Calculated properties

Q: What does SOGGA11 give for Hg3MgSSe3 [Pm, monoclinic]?
A: The formation energy is -0.47 eV atom⁻¹.

Task: estimate the r2SCAN+rVV10 result for HPbSeCl [C2/m, monoclinic] ((001)-plane biaxial strain: +1.5%).
Answer: total energy per atom referenced to zero strain 0.605 meV atom⁻¹ and mean biaxial stress (tension positive) 0.283 GPa

Q: What does LDA give for 3R-MoSe2 [R3m] (+2.4% biaxial strain in the (0001) plane, other dimensions held)?
A: The total energy per atom referenced to zero strain is 15.67 meV atom⁻¹ and the mean biaxial stress (tension positive) is 5.313 GPa.

Task: estimate the TASK result for 3R-YCuO2 (uniaxial strain ε = -1% along [11-20]).
Answer: calculated direct band gap 3.526 eV

Q: What does r²SCAN give for YNi4Ga [Cmmm, orthorhombic] (remark: without LO-TO splitting)?
A: The top zone-centre optical mode is 312 cm-1.

Task: estimate the HSE result for MoCdInF6 [P312, trigonal].
Answer: mass per unit volume 4.239 g/cm3, average nearest-neighbor distance ⟨dNN⟩ 2.163 angstrom, a 5.855 angstrom, lattice constant c 5.769 angstrom and mean Cd-site bond distance (CN = 6) 2.255 angstrom

Task: estimate the r²SCAN result for Ca4PCl5 [C2/m, monoclinic] (remark: doubtful).
Answer: mh* (harmonic average over directions) 0.875 m0

Q: What does GGA-PBEsol give for SrBaO4 [C2/m]?
A: The me* is 0.58 m0.

Task: estimate the MACE-MPA-0 (machine-learned potential) result for aluminum arsenide ((111)-plane biaxial strain: +0.5%).
Answer: total energy per atom referenced to zero strain 0.600 meV atom⁻¹ and mean biaxial stress (tension positive) 0.819 GPa

Q: What does r²SCAN give for potassium hexafluoroarsenate [R-3, rhombohedral]?
A: The lowest Γ-point phonon frequency excluding acoustic modes (imaginary reported as negative) is 63.40 cm-1, the mean high-frequency relative permittivity is 1.965, the directionally averaged long-wavelength refractive index is 1.402 and the double refraction (ne − no) is 0.012.

Task: estimate the rigid-ion Morse (force field) result for MgAl2TiO6 [R3, rhombohedral] (uniaxial strain ε = -1.2% along [0001]) (remark: without LO-TO splitting).
Answer: top zone-centre optical mode 862 cm-1

Q: What does MS2 give for Ga4BiSb3 [P-43m, cubic] (remark: doubtful: it includes the strain energy of another functional's geometry)?
A: The formation energy referenced to the F-43m phases of GaSb and GaBi is 5.981 meV atom⁻¹.